An ultrathin sheet of MoS6W2 [Cm] (2L) was studied in rVV10 (remark: doubtful), where its ionization energy equals 5.4 eV. Within PW91, the pyrite-type S2Zn(001) surface (9.0 Å thick layer) is found to have an ionization energy of 5.2 eV. The (010) surface of Mg2CdZnO4 [Cm] (5.1 Å film) was studied in DFT (PBE), where its ionization energy equals 5.6 eV. A thin film exposing the (100) face of BiKMg (thickness: approx. 7 Å, indexing: ordered cell, substitution: Tl for outermost K) was studied in HSE06 hybrid DFT, where its ionization energy equals 4.7 eV. the TeYb(001) surface [Fm-3m] (9.3 Å thick layer) was studied in r2SCAN meta-GGA (remark: 4f levels left out), where its ionization energy equals 4.8 eV. Within DFT (PBEsol), the InN3Sc2(100) surface [C2/m] (14.4 Å thick layer) is found to have an ionization energy of 4.1 eV. the As4Ga3In3Sb2(010) surface [Cm] (19.2 Å thick layer) was studied in PBEsol0, where its ionization energy equals 5.2 eV. Within DFT (PBEsol), the Cs2I6Pd(100) surface [I4/mmm] (13.3 Å thick layer) is found to have an ionization energy of 5.8 eV.